harmonic transition-state theory on r2SCAN+rVV10//rev-vdW-DF2 run on Al(CH₃)₃I* + MoO₂I* → Al(CH₃)₂I* + MoO₂(CH₃)I* on Mo(110) (remark: the same calculation in rev-vdW-DF2 missed its lab check on barriers; an adsorbate has partly split; a pose with a barely broken bond is lower; a bond is so stretched that an adsorbate may be little more than its pieces; close to its periodic image, so may depend on the cell's size; the path may rise further; the barrier may be far too high, as the path may not begin at the reactant's lowest pose; only an estimate, as no saddle converged; a reactant or product has no intact minimum) finished: log10 k_fwd (s⁻¹ per site, unit coverages) at 200 °C = 8.1, log10 k_fwd (s⁻¹ per site, unit coverages) at 300 °C = 8.7, log10 k_fwd (s⁻¹ per site, unit coverages) at 400 °C = 9.2
harmonic transition-state theory on RPBE//rev-vdW-DF2 run on decomposition of surface-bound SiCl₂(CH₃)₂ to surface-bound SiCl(CH₃)₂ and chlorine adatom on Ru(0001) (remark: the reactant is unbound in this method, so this means little) finished: log10 of the forward rate constant in s⁻¹ at 200 °C = 4.9, log10 of the forward rate constant in s⁻¹ at 300 °C = 6.2, log10 of the forward rate constant in s⁻¹ at 400 °C = 7.1
harmonic transition-state theory on rev-vdW-DF2 run on *Ta(CH₃)₃Cl₂ + *SiH₃ → *Ta(CH₃)₃Cl + *SiH₃Cl on Si-terminated TaSi₂(10-12) (remark: this method missed its lab check on barriers; further bonds break past the saddle) finished: log10 k_fwd (s⁻¹ per site, unit coverages) at 200 °C = -1.1, log10 k_fwd (s⁻¹ per site, unit coverages) at 300 °C = 1.5, log10 k_fwd (s⁻¹ per site, unit coverages) at 400 °C = 3.3, log₁₀(k_−1/s⁻¹), reverse step, per site with θ = 1 for each reacting adsorbate, T = 300 °C = 2.2
harmonic transition-state theory on r2SCAN+rVV10//rev-vdW-DF2 run on the reaction BNB* → BN* + B* on Ir(211) (remark: the same calculation in rev-vdW-DF2 missed its lab check on barriers) finished: log10 of the forward rate constant in s⁻¹ at 200 °C = 1.0, log10 of the forward rate constant in s⁻¹ at 300 °C = 3.0, log10 of the forward rate constant in s⁻¹ at 400 °C = 4.5, log₁₀(k_−1/s⁻¹), reverse step, per site with θ = 1 for each reacting adsorbate, T = 300 °C = -3.8
harmonic transition-state theory on optB88-vdW//rev-vdW-DF2 run on scission of surface-bound CC(CF₃)O into surface-bound CF₃CO and a carbon adatom on Rh(111) (remark: the same calculation in rev-vdW-DF2 missed its lab check on barriers) finished: log10 of the forward rate constant in s⁻¹ at 200 °C = 5.7, log10 of the forward rate constant in s⁻¹ at 300 °C = 7.0, log10 of the forward rate constant in s⁻¹ at 400 °C = 7.9, log₁₀(k_−1/s⁻¹), reverse step, per site with θ = 1 for each reacting adsorbate, T = 300 °C = 6.0
harmonic transition-state theory on RPBE//rev-vdW-DF2 run on surface decomposition of CH₂C* to CHC* + H* on the Si termination of TiSi₂(111) in the C54 phase finished: log10 of the forward rate constant in s⁻¹ at 200 °C = 0.8, log10 of the forward rate constant in s⁻¹ at 300 °C = 2.9, log10 of the forward rate constant in s⁻¹ at 400 °C = 4.4, log₁₀(k_−1/s⁻¹), reverse step, per site with θ = 1 for each reacting adsorbate, T = 300 °C = 6.5